Simulation summary

Ag5 In3 (#65), Ge incorporated on the In sublattice (Ge_In) (next to 8 Ag and 4 In), 1/12 substitution; r2SCAN; lattice parameter along the a axis: 8.337 angstrom; unit cell dimension b: 8.548 angstrom; c: 4.300 angstrom; mean dopant-site bond length (CN = 12): 2.999 angstrom; ΔV_atom/V_atom: -0.555 %
Pb5 S8 Sn3 (#25), neutral vacant S site (Va_S) (site 2 of 6), pure-element reservoirs, 32-atom supercell; HSE06 (remark: doubtful: it includes the strain energy of another functional's geometry); defect formation energy: 1.7 eV
Ir1 Ni5 Zn4(101) surface (#123), 5.2 Å thick; r2SCAN (remark: doubtful: the cells may differ in a second way, such as a distortion that only some of them made, so their differences needn't come from the stated change); surface energy γ: 2.1 J/m²
Hf2 S5 Se1 Sn1 (#156), Te incorporated on the Se sublattice (Te_Se), 1/4 substitution; r2SCAN+rVV10 (remark: doubtful: it includes the strain energy of another functional's geometry); energy of substitution: 1.0 eV
O3 V1 Zn1 (#2); PET-OMat-S (machine-learned potential); incompressibility: 67 GPa
Co2Se3, (0001) film, about 10 Å thick, with Fe for the outermost Co; HSE06; spin polarization around the Fermi energy: 49.61 %
Ga4 Mn1 Ni3 Y2 (#115), neutral vacant Ga site (Va_Ga) (site 2 of 3), 30-atom supercell; r2SCAN (remark: doubtful); total spin moment per cell: 10.53 μ_B
Cd2 Mg2 S1 Te3(010) surface (#8), 11.1 Å thick; TASK; E_vac − E_VBM: 5.9 eV
Mg2CdZnO4 (P3m1), (11-20) surface, 8.3 Å film; SOGGA (remark: doubtful: it includes the strain energy of another functional's geometry); surface energy γ: 1.1 J/m²
Fe2 Ni2 Pd1(100) surface (#127), 6.7 Å thick; PBEsol; average DOS within approximately ±0.2 eV of the Fermi level: 0.953 states/eV per atom; spin polarization around the Fermi energy: -69.45 %; largest local spin magnetic moment μ_spin: 2.980 μ_B
Ca2 O1 S3 Sn1 (#26); PBEsol; orientationally averaged effective hole mass (harmonic average): 0.619 m_0
Sr3Ga2As4 (C2/c), neutral As vacancy (site 2 of 2), 36-atom cell; evGW0@r2SCAN; theoretical occupied-unoccupied gap: 0.400 eV